DFT results

[vdW-DF3-opt1] Ag₃CuSe₂ (space group R3̄m) (remark: doubtful: it includes the strain energy of another functional's geometry): formation enthalpy = 0.15 eV/atom
[DFT-PBEsol] PbZn₆Te₇ (space group R3m): formation enthalpy = -0.34 eV/atom
[DFT (LDA)] Ag₂AlFeCl₆I₂ (space group P1), magnetic ordering: ferromagnetic (remark: doubtful: it includes the strain energy of another functional's geometry): formation enthalpy = -0.96 eV/atom
[DFT-PBEsol] La₃YBiSb₃ (space group Amm2): formation enthalpy = -1.18 eV/atom